Compound & Space group & Functional & Lowest zone-center optical phonon frequency (negative if imaginary) [cm^-1] \\
\hline
Al6 As4 Ga1 Sb3 & R3m & SevenNet-l3i5 (machine-learned potential) & 29.79 \\
Ag3 Mg1 Pd2 & P6/mmm & HSEsol & -64.94 \\